Computed values

* Ag-Sn compound Ag3Sn (space group I4/mmm), (100)-oriented surface, 6.3 Å thick film: DFT (r2SCAN) mean distance to the nearest neighbour 2.894 Å, distance between the film's outermost nuclei 4.599 Å, shortest distance between two atoms 2.862 Å
* Ta-Mo-Ga compound Ta2MoGa2 (space group P4/mbm), (100)-oriented surface, 10.0 Å thick film: DFT (r2SCAN) mean distance to the nearest neighbour 2.584 Å, distance between the film's outermost nuclei 9.127 Å, shortest distance between two atoms 2.466 Å
* hafnium vanadium telluride Hf2VTe6 (space group C2/m), 2D sheet, number of layers: 2: r²SCAN+D3(BJ) mean distance to the nearest neighbour 2.815 Å, height between the outermost atoms 10.59 Å, mean spacing of the layers 7.004 Å
* RuN2 (space group Pnnm), (100) surface, 6.1 Å film: DFT-PBEsol mean distance to the nearest neighbour 1.491 Å, distance between the film's outermost nuclei 4.796 Å, shortest distance between two atoms 1.230 Å
* Nb-V compound NbV2 (space group P63/mmc), (10-10)-oriented surface, 8.7 Å thick film: DFT (r2SCAN) mean distance to the nearest neighbour 2.582 Å, distance between the film's outermost nuclei 7.326 Å, shortest distance between two atoms 2.319 Å
* Ba-Sr-Pd compound BaSr2Pd (space group Cmcm), (001)-oriented surface, 10.4 Å thick film: DFT (r2SCAN) mean distance to the nearest neighbour 3.193 Å, distance between the film's outermost nuclei 8.898 Å, shortest distance between two atoms 3.163 Å
* Pu2Pd2In (space group P4/mbm), (100) surface, 3.7 Å film: DFT-PBEsol (remark: not the ground state) mean distance to the nearest neighbour 2.702 Å, distance between the film's outermost nuclei 2.653 Å, shortest distance between two atoms 2.630 Å
* Y-Cu compound YCu4 (space group I4/mmm), (001)-oriented surface, 6.7 Å thick film: DFT (r2SCAN) mean distance to the nearest neighbour 2.441 Å, distance between the film's outermost nuclei 4.529 Å, shortest distance between two atoms 2.346 Å
* Hf-Zr-Rh compound Hf2Zr3Rh3 (space group Immm), (100)-oriented surface, 8.5 Å thick film: DFT-PBEsol mean distance to the nearest neighbour 2.619 Å, distance between the film's outermost nuclei 6.801 Å, shortest distance between two atoms 2.523 Å
* gadolinium vanadium oxide GdVO4, (100)-oriented film, t ≈ 7 Å, outermost O atoms replaced with Se: DFT-PBEsol mean distance to the nearest neighbour 1.898 Å, height between the outermost atoms 7.550 Å, distance from a replaced site to the nearest atom of the rest of the film 2.228 Å
* iridium nickel oxide IrNiO4 (space group I41md), (110)-oriented surface, 8.8 Å thick film: DFT-PBEsol mean distance to the nearest neighbour 1.883 Å, distance between the film's outermost nuclei 8.486 Å, shortest distance between two atoms 1.851 Å
* RbK4F5 (space group C2/m), (100) surface, 11.0 Å film: hybrid DFT (HSE06) mean distance to the nearest neighbour 2.541 Å, distance between the film's outermost nuclei 9.613 Å, shortest distance between two atoms 2.430 Å